{"compound": "6H-silicon carbide", "system": "P63mc symmetry prior to optimization", "method": "DFT (PBEsol)", "energy relative to the R3m structure [meV/atom]": -0.71}